Relaxed structures from a DFT study of RuCp2 adsorbed on amorphous Ta2O5 with 4.7 OH per nm²

They can include metastable forms and reference structures, such as a clean host or a free molecule. Learned potentials proposed many of the starting structures, and made any amorphous part.

A slab (C10H22O66RuTa24), relaxed in r2SCAN+rVV10 with the first 49 atoms held:
123
Lattice="11.1278 0 0 -0.443 11.4116 0 0 0 33" pbc="T T F"
H 3.724 9.519 5
H 2.882 7.387 5.176
O 2.842 9.295 5.318
O 2.924 6.495 5.567
H 0.595 9.244 5.573
H 1.855 0.684 6.546
O 0.745 9.534 6.479
H 6.773 5.905 6.679
O 9.882 7.999 6.74
O 7.698 6.181 6.752
O 4.599 10.291 6.785
O 2.536 0.328 7.125
O 4.84 5.154 7.054
Ta 2.679 9.712 7.248
Ta 3.183 6.081 7.387
O 7.596 0.341 7.471
O 9.711 10.951 7.577
H 5.228 4.593 7.747
O 1.61 5.16 7.701
O 10.525 2.332 7.774
O 10.202 5.142 7.752
Ta 9.133 6.652 7.841
O 3.209 7.957 7.753
Ta 5.841 0.005 8.033
O 1.934 2.64 7.963
Ta 10.502 9.309 8.037
O 4.866 1.625 8.154
Ta 9.224 1.087 8.33
Ta 0.371 3.85 8.551
O 7.918 2.576 8.663
O 1.227 9.525 8.707
Ta 3.028 1.444 8.814
O 8.508 8.423 8.819
O 3.427 10.754 8.916
O -0.254 7.551 9.128
O 3.652 5.793 9.381
O 8.093 5.995 9.474
O 5.946 4.169 9.618
O 5.814 10.594 9.649
Ta 7.89 4.029 9.814
O 9.86 3.814 9.904
O 9.649 0.663 10.041
O 5.704 8.032 9.97
O 10.435 9.963 10.014
O 1.763 1.004 10.234
O 3.557 2.826 10.165
O 1.224 3.877 10.188
Ta 7.494 7.897 10.373
O 2.809 8.551 10.393
Ta 4.326 4.608 10.549
Ta 0.81 8.422 10.548
Ta 4.374 9.524 10.605
Ta -0.205 11.405 11.213
O 1.221 6.745 11.389
O 7.719 9.402 11.466
O 3.756 11.22 11.495
O -0.052 2.035 11.562
O 8.003 3.503 11.584
Ta 1.942 2.724 11.717
O 10.226 8.098 11.737
O 1.002 9.99 11.715
O 2.913 4.607 11.939
O 5.378 5.486 11.899
Ta 10.027 3.591 11.98
O 9.955 5.431 11.977
O 7.699 6.826 12
O 4.848 9.051 12.348
O 3.55 2.302 12.695
O 9.712 11.106 12.696
O 1.613 0.883 12.768
O 0.783 3.929 12.844
Ta 1.763 5.85 13.015
Ta 3.463 0.375 13.071
Ta 9.661 7.001 13.089
O 3.009 7.258 13.191
Ta 8.221 10.134 13.167
O 6.703 11.266 13.228
Ta 6.489 5.958 13.331
O 9.37 3.186 13.759
O 0.155 6.614 13.932
O 8.681 8.473 13.975
O 2.873 10.085 13.997
O 8.338 5.679 14.149
Ta 4.007 8.56 14.121
O 5.652 7.273 14.22
O 6.274 4.329 14.34
O 4.825 0.801 14.429
O 2.492 5.307 14.743
Ta 8.013 3.786 14.911
Ta 6.53 0.326 15.025
H 0.48 3.199 14.993
O 7.333 2.027 15.218
O 5.348 9.754 15.217
O 8.031 10.757 15.154
H 2.33 4.557 15.338
H 4.178 3.069 15.455
H 3.064 6.884 15.712
O 3.409 7.797 15.767
H 8.303 10.208 15.894
C 0.381 3.24 16.067
H 5.53 9.396 16.094
C 4.002 3.048 16.521
H 0.462 5.443 16.496
H 0.168 1.087 16.627
O 8.439 4.234 16.675
C 0.206 2.121 16.936
C 0.367 4.433 16.868
O 6.459 0.07 16.958
H 3.746 0.866 16.959
H 9.314 4.236 17.094
H 4.128 5.21 17.086
C 3.779 1.883 17.318
C 3.982 4.184 17.389
H 6.752 0.787 17.526
Ru 2.037 3.179 17.482
C 0.183 4.038 18.236
C 0.089 2.609 18.273
C 3.627 2.3 18.676
C 3.749 3.723 18.719
H 0.128 4.702 19.085
H -0.051 2.008 19.159
H 3.446 1.652 19.52
H 3.682 4.34 19.601

A slab (C10H22O66RuTa24), relaxed in r2SCAN+rVV10 with the first 49 atoms held:
123
Lattice="11.1278 0 0 -0.443 11.4116 0 0 0 33" pbc="T T F"
H 3.724 9.519 5
H 2.882 7.387 5.176
O 2.842 9.295 5.318
O 2.924 6.495 5.567
H 0.595 9.244 5.573
H 1.855 0.684 6.546
O 0.745 9.534 6.479
H 6.773 5.905 6.679
O 9.882 7.999 6.74
O 7.698 6.181 6.752
O 4.599 10.291 6.785
O 2.536 0.328 7.125
O 4.84 5.154 7.054
Ta 2.679 9.712 7.248
Ta 3.183 6.081 7.387
O 7.596 0.341 7.471
O 9.711 10.951 7.577
H 5.228 4.593 7.747
O 1.61 5.16 7.701
O 10.525 2.332 7.774
O 10.202 5.142 7.752
Ta 9.133 6.652 7.841
O 3.209 7.957 7.753
Ta 5.841 0.005 8.033
O 1.934 2.64 7.963
Ta 10.502 9.309 8.037
O 4.866 1.625 8.154
Ta 9.224 1.087 8.33
Ta 0.371 3.85 8.551
O 7.918 2.576 8.663
O 1.227 9.525 8.707
Ta 3.028 1.444 8.814
O 8.508 8.423 8.819
O 3.427 10.754 8.916
O -0.254 7.551 9.128
O 3.652 5.793 9.381
O 8.093 5.995 9.474
O 5.946 4.169 9.618
O 5.814 10.594 9.649
Ta 7.89 4.029 9.814
O 9.86 3.814 9.904
O 9.649 0.663 10.041
O 5.704 8.032 9.97
O 10.435 9.963 10.014
O 1.763 1.004 10.234
O 3.557 2.826 10.165
O 1.224 3.877 10.188
Ta 7.494 7.897 10.373
O 2.809 8.551 10.393
Ta 0.811 8.428 10.546
Ta 4.33 4.613 10.553
Ta 4.378 9.51 10.611
Ta -0.216 11.406 11.219
O 1.229 6.767 11.416
O 7.716 9.408 11.457
O 3.752 11.188 11.517
O -0.042 2.03 11.556
O 8.011 3.518 11.585
Ta 1.955 2.709 11.716
O 10.215 8.107 11.717
O 0.993 9.988 11.729
O 5.378 5.505 11.897
Ta 10.054 3.606 11.959
O 2.928 4.581 11.959
O 9.974 5.444 11.977
O 7.703 6.824 11.994
O 4.827 8.987 12.339
O 3.562 2.253 12.677
O 9.681 11.124 12.693
O 1.601 0.866 12.784
O 0.793 3.921 12.839
Ta 1.761 5.834 13.02
Ta 3.443 0.34 13.084
Ta 9.665 7.019 13.08
O 3.115 7.113 13.214
Ta 8.186 10.149 13.166
O 6.621 11.207 13.23
Ta 6.495 5.966 13.33
O 9.395 3.192 13.726
O 0.162 6.673 13.912
O 8.661 8.486 13.958
O 2.899 10.025 14.006
O 8.348 5.687 14.143
Ta 4.029 8.506 14.144
O 6.282 4.349 14.334
O 5.716 7.292 14.268
O 4.776 0.769 14.475
O 2.292 5.275 14.842
H 10.296 1.365 14.943
Ta 8.036 3.791 14.869
H 0.467 9.459 14.939
Ta 6.504 0.345 15.035
O 7.345 2.038 15.121
O 7.987 10.789 15.145
O 5.39 9.699 15.197
H 1.723 4.711 15.372
H 6.079 9.125 15.556
H 1.673 1.975 15.684
H 2.981 6.841 15.742
O 3.374 7.736 15.75
H 8.64 10.704 15.864
C 10.634 1.49 15.958
C 0.405 9.496 16.016
C 0.839 1.813 16.352
H 9.447 8.812 16.448
O 8.583 4.188 16.622
H 2.462 10.144 16.589
C 10.392 9.183 16.818
C 1.47 9.857 16.894
O 6.397 0.244 16.954
H 8.781 1.146 17.203
C 9.839 1.365 17.151
H 9.118 3.587 17.159
Ru -0.154 11.274 17.164
H 5.674 10.898 17.47
C 0.881 1.871 17.779
C 10.753 9.357 18.19
C 0.992 9.766 18.234
C 10.696 1.601 18.274
H 1.753 2.081 18.378
H 10.111 9.19 19.041
H 1.562 9.977 19.126
H 10.401 1.576 19.312

A slab (C10H22O66RuTa24), relaxed in r2SCAN+rVV10 with the first 49 atoms held:
123
Lattice="11.1278 0 0 -0.443 11.4116 0 0 0 33" pbc="T T F"
H 3.724 9.519 5
H 2.882 7.387 5.176
O 2.842 9.295 5.318
O 2.924 6.495 5.567
H 0.595 9.244 5.573
H 1.855 0.684 6.546
O 0.745 9.534 6.479
H 6.773 5.905 6.679
O 9.882 7.999 6.74
O 7.698 6.181 6.752
O 4.599 10.291 6.785
O 2.536 0.328 7.125
O 4.84 5.154 7.054
Ta 2.679 9.712 7.248
Ta 3.183 6.081 7.387
O 7.596 0.341 7.471
O 9.711 10.951 7.577
H 5.228 4.593 7.747
O 1.61 5.16 7.701
O 10.525 2.332 7.774
O 10.202 5.142 7.752
Ta 9.133 6.652 7.841
O 3.209 7.957 7.753
Ta 5.841 0.005 8.033
O 1.934 2.64 7.963
Ta 10.502 9.309 8.037
O 4.866 1.625 8.154
Ta 9.224 1.087 8.33
Ta 0.371 3.85 8.551
O 7.918 2.576 8.663
O 1.227 9.525 8.707
Ta 3.028 1.444 8.814
O 8.508 8.423 8.819
O 3.427 10.754 8.916
O -0.254 7.551 9.128
O 3.652 5.793 9.381
O 8.093 5.995 9.474
O 5.946 4.169 9.618
O 5.814 10.594 9.649
Ta 7.89 4.029 9.814
O 9.86 3.814 9.904
O 9.649 0.663 10.041
O 5.704 8.032 9.97
O 10.435 9.963 10.014
O 1.763 1.004 10.234
O 3.557 2.826 10.165
O 1.224 3.877 10.188
Ta 7.494 7.897 10.373
O 2.809 8.551 10.393
Ta 0.809 8.426 10.547
Ta 4.329 4.611 10.555
Ta 4.376 9.514 10.612
Ta -0.208 11.403 11.218
O 1.218 6.762 11.409
O 7.706 9.411 11.463
O 3.753 11.201 11.522
O -0.04 2.03 11.555
O 8.014 3.516 11.585
Ta 1.956 2.709 11.715
O 10.202 8.105 11.713
O 0.995 9.983 11.725
Ta 10.053 3.605 11.948
O 5.386 5.464 11.918
O 2.92 4.591 11.952
O 9.97 5.441 11.98
O 7.69 6.825 12.001
O 4.828 9.004 12.34
O 3.561 2.277 12.694
O 9.7 11.114 12.694
O 1.616 0.869 12.764
O 0.789 3.923 12.835
Ta 1.759 5.841 13.018
Ta 3.458 0.358 13.093
Ta 9.659 7.022 13.083
O 3.095 7.146 13.191
Ta 8.199 10.153 13.158
O 6.698 11.288 13.245
Ta 6.496 5.944 13.35
O 9.399 3.156 13.724
O 0.156 6.667 13.918
O 8.66 8.488 13.97
O 2.899 10.053 14.017
O 8.363 5.678 14.137
Ta 4.009 8.523 14.141
O 5.685 7.266 14.267
O 6.314 4.346 14.392
O 4.818 0.785 14.465
H 0.316 2.727 14.8
O 2.328 5.289 14.817
Ta 8.088 3.779 14.89
Ta 6.529 0.358 15.06
O 5.415 9.69 15.143
O 7.373 2.036 15.215
O 8.001 10.755 15.174
H 1.841 4.708 15.423
H 2.914 2.56 15.506
H 6.107 9.096 15.46
C 0.695 2.284 15.705
H 2.962 6.843 15.67
O 3.332 7.749 15.741
H 8.41 10.309 15.919
C 2.074 2.174 16.067
O 8.779 4.152 16.584
H 9.972 1.533 16.726
C 11.046 1.656 16.727
H 0.455 6.112 16.798
H 9.664 3.898 16.928
O 6.348 0.165 16.965
C 2.146 1.476 17.312
H 5.5 10.819 17.392
H 2.992 5.498 17.488
Ru 1.041 3.327 17.615
C 0.756 5.507 17.642
C 0.815 1.158 17.72
H 3.051 1.238 17.849
C 2.1 5.192 18.012
H 0.538 0.628 18.618
C -0.113 4.915 18.613
H 9.942 5.018 18.652
C 2.06 4.405 19.201
C 0.694 4.23 19.571
H 2.916 4.006 19.723
H 0.331 3.684 20.428

A slab (C10H22O66RuTa24), relaxed in r2SCAN+rVV10 with the first 49 atoms held:
123
Lattice="11.1278 0 0 -0.443 11.4116 0 0 0 33" pbc="T T F"
H 3.724 9.519 5
H 2.882 7.387 5.176
O 2.842 9.295 5.318
O 2.924 6.495 5.567
H 0.595 9.244 5.573
H 1.855 0.684 6.546
O 0.745 9.534 6.479
H 6.773 5.905 6.679
O 9.882 7.999 6.74
O 7.698 6.181 6.752
O 4.599 10.291 6.785
O 2.536 0.328 7.125
O 4.84 5.154 7.054
Ta 2.679 9.712 7.248
Ta 3.183 6.081 7.387
O 7.596 0.341 7.471
O 9.711 10.951 7.577
H 5.228 4.593 7.747
O 1.61 5.16 7.701
O 10.525 2.332 7.774
O 10.202 5.142 7.752
Ta 9.133 6.652 7.841
O 3.209 7.957 7.753
Ta 5.841 0.005 8.033
O 1.934 2.64 7.963
Ta 10.502 9.309 8.037
O 4.866 1.625 8.154
Ta 9.224 1.087 8.33
Ta 0.371 3.85 8.551
O 7.918 2.576 8.663
O 1.227 9.525 8.707
Ta 3.028 1.444 8.814
O 8.508 8.423 8.819
O 3.427 10.754 8.916
O -0.254 7.551 9.128
O 3.652 5.793 9.381
O 8.093 5.995 9.474
O 5.946 4.169 9.618
O 5.814 10.594 9.649
Ta 7.89 4.029 9.814
O 9.86 3.814 9.904
O 9.649 0.663 10.041
O 5.704 8.032 9.97
O 10.435 9.963 10.014
O 1.763 1.004 10.234
O 3.557 2.826 10.165
O 1.224 3.877 10.188
Ta 7.494 7.897 10.373
O 2.809 8.551 10.393
Ta 4.328 4.609 10.549
Ta 0.812 8.423 10.546
Ta 4.376 9.518 10.607
Ta -0.202 11.405 11.213
O 1.214 6.745 11.386
O 7.719 9.411 11.457
O 3.757 11.22 11.5
O -0.048 2.035 11.567
O 8.004 3.502 11.583
Ta 1.945 2.723 11.718
O 10.217 8.104 11.733
O 1.001 9.987 11.718
O 2.916 4.601 11.942
O 5.376 5.488 11.902
Ta 10.028 3.595 11.981
O 9.949 5.435 11.983
O 7.691 6.831 12.002
O 4.831 9.032 12.34
O 3.56 2.299 12.704
O 9.719 11.11 12.698
O 1.625 0.88 12.767
O 0.786 3.933 12.84
Ta 1.766 5.853 13.011
Ta 3.476 0.38 13.075
Ta 9.659 7.01 13.09
O 3.035 7.234 13.167
Ta 8.217 10.147 13.152
O 6.727 11.293 13.236
Ta 6.484 5.962 13.335
O 9.376 3.21 13.76
O 0.158 6.632 13.925
O 8.663 8.481 13.973
O 2.885 10.092 14.032
Ta 3.988 8.556 14.134
O 8.332 5.697 14.151
O 6.28 4.329 14.338
O 5.649 7.266 14.25
O 4.848 0.779 14.441
O 2.469 5.311 14.753
Ta 8.02 3.806 14.921
H 0.416 3.409 14.985
Ta 6.556 0.349 15.054
O 5.424 9.694 15.129
O 7.37 2.038 15.21
O 8.023 10.752 15.167
H 4.088 3.048 15.446
H 2.282 4.571 15.353
H 6.096 9.085 15.458
H 3.012 6.853 15.679
O 3.347 7.772 15.746
H 8.394 10.283 15.918
C 0.306 3.375 16.057
H 0.003 1.194 16.445
C 3.905 2.983 16.509
O 8.405 4.284 16.683
H 0.463 5.533 16.656
H 3.564 0.797 16.838
C 0.079 2.198 16.835
C 0.329 4.502 16.948
O 6.401 0.141 16.957
C 3.636 1.792 17.249
H 9.247 4.233 17.161
H 4.103 5.111 17.174
C 3.922 4.077 17.428
H 5.56 10.804 17.405
Ru 1.942 3.142 17.471
C -0.034 2.586 18.205
C 0.115 4.009 18.279
C 3.494 2.148 18.625
C 3.669 3.562 18.735
H 10.919 1.926 19.04
H 0.074 4.606 19.177
H 3.29 1.47 19.439
H 3.622 4.138 19.646
